crystal; system; functional; remark; core-level Ag 3d5/2 binding energy (from the Fermi level, calibrated to one measured line) [eV]; core-level Ag 3d5/2 binding-energy shift (relative to the substrate's own line) [eV]
clean Ag(111) surface; "surface Ag atom (bonded to 9 Ag, and to Al of the adsorbate; level with the adsorbate-free surface's top heavy atom; one of 3 alike) beside the adsorbed product of the step AlMe3 → AlMe2* + Me*, surface concentration Γ = 0.87 nm⁻²"; PBEsol ΔSCF on r2SCAN+rVV10 geometries; "its lab check passed, but had no case like this; the product may have lower forms"; 368.36; 0.04